| compound | case | method | remark | log10 of the rate constant of crossing the barrier in s⁻¹ (from the adsorbed state, 300 °C) | log10 of the rate constant of crossing the barrier in s⁻¹ (from the adsorbed state, 400 °C) |
|---|---|---|---|---|---|
| α-cristobalite SiO2(101) with 4.9 single silanols per nm² | reaction O-SiH3* + glycol → O-SiH2(OCH2CH2OH)* + H2 (co-reactant's ligand exchange; following O-H* + SiH3(NiPr2) → O-SiH3* + HNiPr2; the grafted Si is bonded to one O of the surface), 1.63 nm² cell | transition-state theory on HSE06-D3(BJ)//r²SCAN+rVV10 | r2SCAN+rVV10 missed its lab check on barriers; a higher saddle may lie on the way | 0.2 | 2.0 |